First-principles data

- HoAuSn intermetallic (space group F-43m, #216), neutral tin monovacancy, Sn-rich growth conditions: r2SCAN meta-GGA (remark: ends as Au on Sn's site beside a vacancy of Au) E_form 2.73 eV
- C3H4KN3OS3 (space group P-1, #2), (1 0 1) slab, outermost layer KH, subsurface 2 O, S, H and KC6H6N5S2, from the bulk band edges: HSE06 hybrid DFT ionisation energy 6.05 eV
- Cs2Ni3S4 (cesium nickel sulfide) (space group P63/mmc, #194), lithium interstitial, at the chemical potential limit most favorable to the defect: r²SCAN+rVV10 with HSE06 band edges (remark: further charges may be stable) defect formation energy at mid-gap 1.37 eV
- Sc2BaSi3O10 (space group P21/m, #11), (0 0 1) slab, outermost layer 2 O (out of BaO2), subsurface Ba (out of BaO2) and Si2O2: r2SCAN meta-GGA Δz of surface O (positive away from the slab center) -0.10 angstrom
- bixbyite yttria, migration of the nickel interstitial, neutral: CCSD(T) embedded in RPA+ (remark: this method missed its lab check) E_mig for diffusion in three dimensions 1.58 eV
- NiPt intermetallic (space group R-3m, #166), (01-12) slab, outermost layer NiPt, subsurface NiPt: r2SCAN meta-GGA E_vac − E_F 5.15 eV
- SrCaO2 (space group I41/amd), O vacancy, in the growth that favours it most: r²SCAN with HSE06 band edges (remark: further charges may be stable) defect formation energy at mid-gap -0.40 eV
- WSb2O6 (space group P-1), Nb on W's site, site 2i at 0.27 0.77 -0.0: r²SCAN with HSE06 band edges (remark: further charges may be stable) ε(1-/0) − E_v 0.56 eV, E_c − ε(1-/0) 1.88 eV
- CuAl0.75Ga0.25Se2 (space group I-42d), random alloy: r2SCAN meta-GGA atomic volume 21.7 Å³ per atom
- perovskite calcium titanate (space group Pnma, #62), (0 0 1) slab, outermost layer 2 O, subsurface O: r2SCAN meta-GGA surface energy 1.17 J/m2
- 211 MAX phase AlTi2C, Sb as a dilute alloying solute: r2SCAN meta-GGA (remark: it replaces Al) solution energy E_sol at solute saturation -0.66 eV, misfit volume ΔV 0.9 Å³ per solute atom
- beta-silicon nitride, vacancy-phosphorus pair (V_Si–P_Si): HSE06 hybrid DFT (remark: P_Si–v_Si(-5) may not be converged; P_Si–v_Si can rearrange into a lower defect) ε(5-/3-) − E_v 5.70 eV, E_c − ε(5-/3-) 0.08 eV
- La2N2Se (space group C2/c, #15), (1 0 1) slab, outermost layer La, subsurface N2Se: r2SCAN meta-GGA surface energy 0.65 J/m2
- Heusler AlTiCo2 (space group Fm-3m, #225), neutral aluminum monovacancy, Al-rich growth conditions: r2SCAN meta-GGA (remark: ends as Co on Al's site beside a vacancy of Co) E_form 3.58 eV
- BeAg2SiS4 (space group I-4, #82), (1 1 2) slab, outermost layer half a plane of S, subsurface Ag2BeSi, from the bulk band edges: HSE06 hybrid DFT CBM depth below vacuum 3.16 eV
- SrMnSe2O8 (space group R-3, #148), (10-14) slab, outermost layer O, subsurface O and O, from the bulk band edges: r²SCAN+U ionisation energy 7.18 eV